1. Ba<sub>3</sub>RuFe<sub>2</sub>O<sub>9</sub> in P-3m1: DFT-HSE06 computed band gap 0.00 eV
2. Mg<sub>4</sub>CdSnS<sub>6</sub> in P2/m: SCAN0 computed band gap 2.12 eV
3. Ge<sub>2</sub>Sn<sub>3</sub>C<sub>3</sub> in Pm, +1.5% uniaxial strain along [100], other dimensions held: DFT-HSE06 computed band gap 0.00 eV
4. Mg2LaBiO6 in R3, R3 order with 62% unlike pairs: DFT-HSE06 computed band gap 1.64 eV
5. CdSc<sub>2</sub>SnO<sub>6</sub> in R3: DFT-PBEsol computed band gap 2.62 eV
6. BeCd<sub>4</sub>S<sub>5</sub> in I-4, +0.75% biaxial strain in the (001) plane: DFT-HSE06 computed band gap 2.58 eV
7. CdTe in P42/mnm, +2.25% shear strain between [001] and [110]: DFT-HSE06 computed band gap 1.61 eV [measured: unstrained CdTe (phase not stated): band gap = 1.44 eV (298 K, one of two phases listed, phase not identified)]
8. Ag<sub>3</sub>Pd<sub>3</sub>InSb in Imm2, -1.2% biaxial strain in the (010) plane: rev-vdW-DF2 computed band gap 0.00 eV
9. Al<sub>7</sub>P<sub>6</sub>Sb in Cm, at 2 GPa: MS2 computed band gap 0.78 eV
10. α-Ta<sub>2</sub>C in P-3m1: MS2 computed band gap 0.00 eV [measured: band gap = 0 eV (a metal, no gap)]
11. RuCu<sub>3</sub>Al<sub>6</sub> in P3m1: DFT-HSE06 computed band gap 0.00 eV
12. MgZn<sub>2</sub>HgSe<sub>4</sub> in Fmm2: DFT-HSE06 computed band gap 1.94 eV
13. Sr<sub>2</sub>Bi<sub>2</sub>O<sub>2</sub>Se<sub>3</sub> in C2/m, -3% biaxial strain in the (001) plane: DFT-HSE06 computed band gap 1.57 eV
14. rhombohedral Ba<sub>2</sub>BiSbO<sub>6</sub>, +1% biaxial strain in the (0001) plane: DFT-HSE06 computed band gap 2.91 eV
15. Li<sub>2</sub>MgGe in F-43m, on the lattice of Li2MgSi: DFT-HSE06 computed band gap 0.40 eV
16. Fe<sub>3</sub>CoNi<sub>12</sub> in P4/mmm: HISS computed band gap 0.00 eV
17. TaMo<sub>6</sub> in R-3m: DFT-HSE06 computed band gap 0.00 eV
18. B4N2PSb in Cm, -3% biaxial strain in the (100) plane: DFT-HSE06 computed band gap 0.00 eV
19. Mn<sub>2</sub>SiSe<sub>4</sub> in I-42m: DD-r²SCANH computed band gap 2.84 eV
20. HgCN<sub>2</sub> in P2<sub>1</sub>/c: DD-r²SCANH computed band gap 3.61 eV
21. monoclinic BiHfSr2O6 in P21/c: BLYP computed band gap 0.00 eV
22. YAg5Al2 in I4/mmm: DFT-r2SCAN computed band gap 0.00 eV
23. Ti<sub>2</sub>MoRh in Fm-3m: DFT-r2SCAN computed band gap 0.00 eV
24. CrPtF<sub>6</sub> in P-1, no spin: HISS (remark: doubtful) computed band gap 2.43 eV